Computed values

- interstitial chlorine in amorphous indium gallium zinc oxide (In:Ga:Zn = 2:1:1), at a site where it rests at charge -1 as a chloride ion, with Cl bonded to Zn at 2.31 Å, In at 2.71 Å, In at 2.88 Å, In at 2.98 Å, Fermi level at the conduction band minimum, against ½Cl2: DD-PBE0 (remark: a learned potential made the glass; not checked against measurements; one site in one model) formation energy in charge state -1 -1.83 eV
- nitrided Si(001)/SiO2 stack, N dangling bond (backed by two Si) with S in place of the N (charge 0; 2.1 Å into the amorphous SiO2 from the interface; nearest its centre are S at 0.0 Å, Si at 2.1 Å and Si at 2.1 Å) in a stack: PBEsol on HSE06 geometries (remark: atoms' shifts narrowly missed their lab check; one small model of the interface) change in Si 2p binding energy on introducing the defect (initial-state model, 2-atom average at 2.1 Å from the defect centre) 0.30 eV, initial-state O 1s core-electron binding energy shift (ΔCEBE) induced by the defect on one atom lying 2.9 Å from its centre, the lower in value of 2 classes at that radius -0.01 eV, defect-induced initial-state O 1s binding-energy shift for one atom 2.9 Å from the defect center (higher-valued of 2 site types at that distance) 0.14 eV, defect-induced chemical shift of the oxygen 1s binding energy (initial state, one atom, 3rd highest value among 3 environments at 3.0 Å from the defect centre) -0.18 eV, defect-induced O 1s BE shift without final-state effects (one atom 3.0 Å from the defect center, 2nd highest signed value of the 3 site types there) 0.07 eV, initial-state contribution to the defect-induced O 1s binding-energy shift ΔEB of an individual atom 3.0 Å from the defect center (algebraically largest of 3 distinct shifts at that distance) 0.16 eV
- wurtzite AlN doped with Hf (12.5% of cation sites), charge-compensated by cation vacancies (4.17% of cation sites), fully relaxed Al40Hf6N48 supercell, one special quasi-random structure: r2SCAN meta-GGA ε11^S (static, ⊥ c) 8.53, static k value along c at fixed strain 12.77
- bare Ir(111), surface Ir atom (bonded to 9 Ir, and to Zr of the adsorbate; level with the adsorbate-free surface's top heavy atom; one of 2 alike) beside intact adsorbed Zr(NMe2)4, coverage 0.98 per nm²: r²SCAN on r²SCAN+rVV10 geometries ground-state partial charge on Ir from Bader analysis -0.31 e, net Bader charge of the core-ionized iridium atom, core-hole charge included -0.43 e